Calculated properties

| formula | system | method | remark | net Rh deposition per ALD cycle at 100 °C [atoms/nm²] | net Rh deposition per ALD cycle at 200 °C [atoms/nm²] | net Rh deposition per ALD cycle at 300 °C [atoms/nm²] | net Rh deposition per ALD cycle at 400 °C [atoms/nm²] |
|---|---|---|---|---|---|---|---|
| thermal ALD of Rh on Rh(100) from RhCp(CO)2, then CH3OH | doses: 10 Pa for 2 s then 100 Pa for 10 s, with 5 s purges | a mean-field microkinetic model on optB88-vdW//rev-vdW-DF2 (worse than guessing on published processes) | this model missed its lab check; the precursor already loosens a ligand as it lands; the model has no sink for the precursor's carbon, so any that stays limits growth; saturation is unsure, as dense layers rebuild the surface; no growth of Rh, with solid C favoured; that may be false, as this functional puts deposition too far uphill | 0.00 | 0.00 | 0.00 | 0.00 |